DFT results

formula & space group & method & calculated E$_{gap}$ [eV] \\
\hline
Zr2TaSnSe8 & Pm & r²SCAN+D3(BJ) & 0.00 \\
Ba$_{5}$SrLu$_{4}$O$_{10}$Te$_{2}$ & I4mm & BEEF-vdW & 2.30 \\
Bi2SSeTe & C2/m & rev-vdW-DF2 & 0.00 \\
Mg2Ga2S2Se3 & P-3m1 & r²SCAN+rVV10 & 1.16 \\